Calculated properties

crystal  symmetry  case  theory  remark  result
ZnMg5Cd2Te8  Amm2  -  optB88-vdW  -  hole effective mass m_h* harmonically averaged over directions 0.323 m₀
Sc4AsTe3  Cmmm  nickel substituting for arsenic, substitution level 1/4  optPBE-vdW  -  near-Fermi-level density of states (DOS, window half-width ≈ 0.4 eV) 0.583 states/eV per atom
Al8Mo3  C2/m  silicon substituting for aluminum (site 2 of 4), substitution level 1/24  SG4  -  substitution energy 0.01 eV
Al2Ga2NP3  R3m  -  mBEEF  doubtful: it includes the strain energy of another functional's geometry  E_form -0.57 eV per atom
γ2-Al8Mn5  R3m  lithium substituting for aluminum (next to 7 Al and 5 Mn), substitution level 1/16  DFT-r2SCAN  -  a-axis lattice constant 12.89 Å; lattice constant c 7.843 Å; mean dopant–neighbour distance over the 12 closest atoms 2.826 Å; relative variation of the volume per atom 1.024 %
YPtCuGa2  P4/nmm  Zr substituting for Y, 1 in 6  r²SCAN+D3(BJ)-ATM+SOC  doubtful: it includes the strain energy of another functional's geometry  substitution energy 1.15 eV
In7Pd2Ca  I4/mmm  neutral indium vacancy defect (10-fold site), 30-atom cell, μ_i = μ_i(pure element)  DFT-HSE06  doubtful: it includes the strain energy of another functional's geometry  ΔE_f 1.99 eV
(110)-oriented Ga3Ni2Mn surface  P4/mmm  d_slab = 5.8 Å  DFT-HSE06  -  calculated energy band gap 0.00 eV
VMoS3Se  Pm  freestanding sheet, 1-layer  r²SCAN+D3(BJ)  -  average nearest-neighbour interatomic distance 2.374 Å; thickness t measured between outermost atomic centres 3.175 Å; a-axis lattice constant 3.208 Å; b 5.573 Å
AlAu6Pd2  -  (100)-oriented slab, ≈14-Å-thick layer with the outermost Au substituted by Ag, indices in the ordered crystal's lattice basis  AM05  -  work function φ 4.38 eV
inverse Heusler Mn2CoGa  F-43m  (110) surface, 4.0 Å film  N12  -  near-Fermi-level density of states (DOS, window half-width ≈ 0.2 eV) 0.816 states/eV per atom; DOS spin polarization near E_F -42.26 %; maximum site-projected spin moment 3.617 Bohr magnetons
CoSe  -  As substituting for Se in a sheet, 1 in 18  DFT-r2SCAN  -  a-axis lattice constant 3.702 Å; thickness t measured between outermost atomic centres 3.055 Å; mean dopant–neighbour distance over the 4 closest atoms 2.260 Å; ΔA_atom/A_atom -0.231 %
In3PSb2  P-3m1  silicon substituting for phosphorus, substitution level 1/4  DFT-HSE06  -  near-Fermi-level density of states (DOS, window half-width ≈ 0.4 eV) 0.417 states/eV per atom
InAl4PAs4  Cm  (010) surface, 4.0 Å film  DFT-HSE06  -  surface energy γ 0.62 J m⁻²
(110)-oriented AgPd4Ca5 surface  P4/mmm  d_slab = 7.4 Å  DFT-PBEsol  -  work function φ 3.26 eV
Ir8BaP4  P-1  sulfur substituting for phosphorus, substitution level 1/8  TM  doubtful: it includes the strain energy of another functional's geometry  substitution energy 1.19 eV
LaIr2Ge2  P4/nmm  -  PET-MAD-S 1.6 (machine-learned potential)  -  mean atomic volume 18.6 Å³ per atom
PtRhMo2  Pmm2  -  r²SCAN+SOC  -  near-Fermi-level density of states (DOS, window half-width ≈ 0.4 eV) 0.605 states/eV per atom
Ga7InP5As3  Pm  nitrogen substituting for phosphorus (site 1 of 5), substitution level 1/10  r²SCAN+SOC  -  calculated HOMO-LUMO gap 0.000 eV
Cd2MgTe2Se  P1  -  r²SCAN0  -  calculated energy band gap 2.92 eV
In2Ce3LaGe4  Amm2  -  DFT-PBEsol  -  mixing enthalpy with respect to P4/mbm La2InGe2 and P4/mbm Ce2InGe2 4.477 meV atom⁻¹; VRH Poisson's ratio 0.252; longitudinal sound speed in the polycrystalline material 4.082 km/s; aggregate shear-wave velocity V_S 2.350 km/s; θ_D from the mean sound velocity 270.1 K
Mn2TiSe4  Cm  (010) surface, 5.2 Å film  PBEsol+DMFT  -  max. long-lived d moment (PM state) 4.724 Bohr magnetons; largest instantaneous d-electron local moment 4.754 Bohr magnetons
VAlO3  P21/m  (100) surface, 19.6 Å film  HISS  not the ground state  electron affinity (EA) 3.44 eV
NbHf2TiC4  P2/m  neutral hafnium vacancy defect (site 2 of 2), 32-atom cell, μ_i = μ_i(pure element)  DFT-PBEsol  -  ΔE_f 7.90 eV
Al4NiCoIr2  P4/mmm  neutral antisite aluminum on the nickel sublattice, 32-atom cell, μ_i = μ_i(pure element)  DFT-PBEsol  -  ΔE_f 1.47 eV
Ga6InP3As4  Cm  tin substituting for gallium (site 1 of 6), substitution level 1/18  DFT-PBEsol  doubtful  calculated maximum gap around the Fermi energy 0.260 eV
(101)-oriented RuWV4 surface  P4/mmm  d_slab = 11.3 Å  vdW-DF3-opt1  -  near-Fermi-level density of states (DOS, window half-width ≈ 0.2 eV) 0.879 states/eV per atom
SnPd5Se2  -  freestanding sheet  BEEF-vdW  -  work function φ 5.07 eV
Ni2Ti6N  C2/m  -  PET-OMat-S (machine-learned potential)  -  E_form -0.63 eV per atom
RhTeBr  -  freestanding sheet  DFT-HSE06  -  E_vac − E_VBM 6.26 eV
Pd12Rh2Co  C2/m  -  HISS  -  calculated energy band gap 0.00 eV
(100)-oriented beta-silver gallium oxide surface  -  d_slab = 10.9 Å  r²SCAN+rVV10  -  E_vac − E_VBM 5.70 eV